Simulation summary

Crystal	Functional	Remark	Result
tetragonal BiOI (001) with a monoclinic As2Se3 (010) overlayer	r2SCAN+rVV10	-	interfacial work of separation 0.22 J m⁻²; closest atomic contact across the interface 3.48 Å; interfacial dipole shift 0.02 eV
interface between crystalline Nb3TaN4 and HfO2	r2SCAN with HSE06 band edges	a learned potential made the glass; doubtful	Schottky barrier height for holes 4.362 eV
cubic antiperovskite Ca3PN (110) with a cubic AlAs (110) overlayer	r2SCAN+rVV10	-	interfacial work of separation 0.90 J m⁻²; closest atomic contact across the interface 1.80 Å; interfacial dipole shift 2.14 eV
film of tetragonal AgGaSe2 (101) on tetragonal AgAlSe2 (101)	r2SCAN+rVV10 with HSE06 band edges	not checked against measurements	valence band offset Ev(film) − Ev(substrate) 0.31 eV; conduction band offset Ec(film) − Ec(substrate) -0.61 eV